Q: What does rev-vdW-DF2 give for Hf2VSe6 (R-3, rhombohedral)?
A: The E_f is -1.09 eV per atom.

Task: estimate the GAM result for Sr4PbS5 (I4/mmm, tetragonal).
Answer: E_f -1.57 eV per atom

Task: estimate the HSE06 result for SrNiGa3 (I4mm, tetragonal).
Answer: E_f -0.44 eV per atom

Q: What does r2SCAN+rVV10+SOC give for a nanosheet of HfTaS2Se2 (C2/m, monoclinic) (1 layer)?
A: The E_f is -1.27 eV per atom.

Q: What does vdW-DF3-opt1 give for LiMgLa2Au4Zn4 (C2/m, monoclinic)?
A: The E_f is -0.57 eV per atom.

Task: estimate the HSE06 result for ZnBi2O6 (P-31m, trigonal).
Answer: E_f -0.76 eV per atom

Task: estimate the HSE06 result for RhCo4Ga5 (P4/mmm, tetragonal) (remark: doubtful: it includes the strain energy of another functional's geometry).
Answer: E_f -0.31 eV per atom

Task: estimate the r2SCAN+SOC result for PdAuSn6Sb2 (C2, monoclinic) (remark: doubtful: it includes the strain energy of another functional's geometry).
Answer: E_f -0.05 eV per atom

Q: What does r²SCAN give for YBiO3 (R-3)?
A: The E_f is -2.57 eV per atom.

Task: estimate the rVV10 result for Bi2SSeI2 (Pm).
Answer: E_f -0.62 eV per atom

Q: What does r²SCAN give for Nb3CN2 (Immm, orthorhombic)?
A: The E_f is -1.04 eV per atom.

Task: estimate the r²SCAN result for Pd2S3 (Pmmn, orthorhombic) (remark: doubtful: it includes the strain energy of another functional's geometry).
Answer: E_f -0.35 eV per atom

Task: estimate the BLYP result for TiPd2Zn (I4/mmm, tetragonal) (remark: doubtful: it includes the strain energy of another functional's geometry).
Answer: E_f -0.53 eV per atom

Task: estimate the r2SCAN-L result for NbRhNi2 (Pmmn, orthorhombic) (remark: doubtful: it includes the strain energy of another functional's geometry).
Answer: E_f -0.36 eV per atom

Task: estimate the r²SCAN result for Lu2S2Te (Immm).
Answer: E_f -2.09 eV per atom

Task: estimate the LDA result for Nb4Ru5Co (C2/m, monoclinic) (remark: doubtful: it includes the strain energy of another functional's geometry).
Answer: E_f -0.18 eV per atom

Task: estimate the HSE06 result for Ga2Al5P4Sb3 (R3m, rhombohedral).
Answer: E_f -0.42 eV per atom

Task: estimate the r2SCAN+D3(BJ) result for Y3Pd2Al7 (R-3m).
Answer: E_f -0.76 eV per atom

Q: What does vdW-DF-cx give for Ba2Ir2S3O (Pm)?
A: The E_f is -1.34 eV per atom.

Q: What does HSE06 give for Sc3RuGa2Al2Zn (Amm2, orthorhombic)?
A: The E_f is -0.66 eV per atom.

Q: What does r²SCAN give for Pd3PtIn4 (Im-3m)?
A: The E_f is -0.55 eV per atom.

Task: estimate the MACE-MPA-0 (machine-learned potential) result for FePt4 (I4/m, tetragonal).
Answer: E_f -0.16 eV per atom

Task: estimate the LAK result for Co2NiPtB4 (Cm) (remark: doubtful: it includes the strain energy of another functional's geometry).
Answer: E_f -0.02 eV per atom

Q: What does vdW-DF3-opt1 give for ZnCd3Hg2S6 (P1, triclinic) (remark: doubtful: it includes the strain energy of another functional's geometry)?
A: The E_f is -0.57 eV per atom.